DFT results

Ge(111) surface covered with adsorbed hydrogen, reaction GeCl2(g) + H* → GeHCl2* (insertion in a surface bond) at a surface Ge atom, in-plane supercell area 1.25 nm²; HSE06-D3(BJ)//r2SCAN+rVV10 (remark: not checked against measurements); binding energy before reaction (negative if bound): -0.67 eV; energy of reaction, from isolated reactants to product: -1.33 eV
SiO2 (amorphous, F coverage 4.1 nm⁻²), etch step (*O)SiF3 + COF2(g) → *OCOF + SiF4(g) (COF2 breaking the last Si-O back bond; once the site has reacted with 2 HF), scission of the 1.60 Å bond at the Si with starting bonds Si-F 1.56, 1.57, 1.57 Å and Si-O 1.60 Å, in-plane cell area 1.45 nm²; HSE06-D3(BJ)//r2SCAN+rVV10 with a ωB97M-V cluster correction (remark: not checked against measurements; one patch of a glass that a learned potential made; one site of one small amorphous model; the surface is metastable, as it has a lower form); binding energy of the reactant to the surface (negative if bound): -0.32 eV; reaction energy from separated reactants to separated products: 0.23 eV; final-state energy relative to the separated reactants (products still adsorbed): -0.17 eV